DFT results

[HSE] Zr6Ga2Al, (10-10) slab, roughly 13 angstroms thick, using the ordered phase's crystallographic axes: work function = 3.70 eV
[HISS+SOC] MgIr2Zn6, (11-20) film, about 7 Å thick ({10-10} on the underlying hexagonal axes), with Ag for the outermost Zn: work function = 3.94 eV
[r²SCAN] HfZr3N4 in P4/mmm, (110) surface, 11.4 Å film: work function = 2.11 eV
[HSE] Hf2ZnC(11-20) slab in R-3m, d_slab = 6.5 Å: work function = 3.33 eV
[BEEF-vdW] Ba2YMoO6(110) slab in Fm-3m, d_slab = 11.8 Å: work function = 3.39 eV
[HSE] Mg7Sn(100) slab in I4/mmm, d_slab = 8.9 Å: work function = 3.74 eV
[SG4] SrZn2As2, (100) slab, ~8 Å thick, indexed on the ordered crystal's axes, outermost As replaced by Sb: work function = 3.63 eV
[HSE] Nb4W3(0001) slab in R-3m, d_slab = 19.4 Å: work function = 4.10 eV
[GGA-PBEsol] Cr3N2, (0001) slab, ~7 Å thick: work function = 5.70 eV
[HSE] SrPtAuSn2, (100) film, about 9 Å thick (on the ordered crystal's own axes): work function = 4.01 eV
[v2-sregTM] ZrPd2Ag(110) slab in P4/mmm, d_slab = 9.7 Å: work function = 4.37 eV
[HSE] NiTa2S6, neutral vacancy on the Ta sublattice (VTa) in a sheet, 27-atom host supercell (remark: doubtful): work function = 5.12 eV
[SOGGA] Ti6AuAs2(10-10) slab in P-62m, d_slab = 18.2 Å: work function = 3.96 eV
[GGA-PBEsol] Ba2SnGe(010) slab in Amm2, d_slab = 7.7 Å: work function = 3.10 eV
[HSEsol+SOC] La2Rh2Au(100) slab in P4/mbm, d_slab = 7.4 Å: work function = 2.56 eV
[HSEsol] YAuBi2(101) slab in P4/nmm, d_slab = 8.3 Å: work function = 4.28 eV